At the DFT (LDA) level, wurtzite AlN alloyed with Be and Ti at 8.33% and 8.33% of the cation sites, respectively (stress-free, Al$_{40}$Be$_4$Ti$_4$N$_{48}$ SQS supercell, one configuration) (remark: the same calculation in r2SCAN+rVV10 missed its lab check) shows an electromechanical coupling coefficient k_t² of 10.4 %.
At the ωB97M-V/SMD//B3LYP-D4 level, the transition state in the aqueous cleavage of the Al-N bond of [Al(OH)3-NH2]⁻ (a cluster model of AlN in an alkali) by OH⁻ (3 further explicit waters, etchant at 1 mol/L, hydrolysis; at this point: Al-N breaks) (remark: continuum solvation is poor at so high a charge) shows a Wiberg bond index of the Al–N bond to the leaving group of 0.16, a net atomic charge of the aluminum centre from intrinsic atomic orbitals of 1.43 e and a leaving-nitrogen IAO charge of -0.82 e.
According to harmonic transition-state theory on rev-vdW-DF2, the Si$_3$H$_8$* → SiH$_3$SiH$_2$SiH$_2$* + H* step on the Ni-terminated δ-Ni$_2$Si(100) slab (axes b < a < c) (remark: this method missed its lab check on barriers; the barrier may be too low, as DFT didn't follow the whole path; it probably has a faster way to split) has a log10 of the probability of reaction per surface impingement from the gas at 300 °C of 0.0.
At the PBEsol ΔSCF on r2SCAN geometries level, a defect pair of Zn-site Mg and a H interstitial in InGaZnO$_4$ (space group P2/m) (Ga and Zn ordered in rows, charge +1, atom: Zn with 5 O at 1.93 to 2.26 Å, 2.2 Å from the defect) (remark: such values missed their lab check, which had only other elements) shows a Zn 2p XPS chemical shift relative to the defect-free host of 0.66 eV.
According to rev-vdW-DF2, the H-transfer step from adsorbed Rh(CH$_2$CHCH$_2$)$_2$ to the Rh(211) surface, Rh(CH$_2$CHCH$_2$)$_2$* → Rh(CH$_2$CHCH$_2$)(CH$_2$CHCH)* + H* (remark: this method puts whole depositions too far uphill) has an energy of reaction with all species adsorbed separately of -0.25 eV.
At the DD-PBE0 on HSE06 geometries level, a Co interstitial in hexagonal GaN (charge +1, spin 1, about C3v symmetry, nucleus: Ga with 4 N at 1.94 to 1.97 Å, 3.98 Å from the atom with the most spin, mean of 3 alike) (remark: the isotropic part lacks core polarization) shows a Fermi contact term for ⁶⁹Ga of 13.5 MHz and a b(⁶⁹Ga) (axial hf term, A∥ = a + 2b) of 1.26 MHz.
At the harmonic transition-state theory on rev-vdW-DF2 level, Al(CH$_3$)I(a) → AlI(a) + CH$_3$(a) at the Al-terminated Al$_3$Ti(110) surface (remark: this method missed its lab check on barriers) shows a log₁₀ of the forward rate constant k$_f$ (s⁻¹) at 200 °C of 7.6, a log₁₀ of the forward rate constant k$_f$ (s⁻¹) at 300 °C of 8.4, a log₁₀ of the forward rate constant k$_f$ (s⁻¹) at 400 °C of 9.0 and a log10 of the site-normalized backward rate constant in s⁻¹ at unit coverages, 300 °C of 12.3.
At the ωB97M-V//ωB97X-D3(BJ) level, B–O bond scission on electron attachment to gas-phase BO giving B⁻ and neutral O (remark: not checked against measurements) shows a 0 K thermochemical limit for the reaction of 7.94 eV.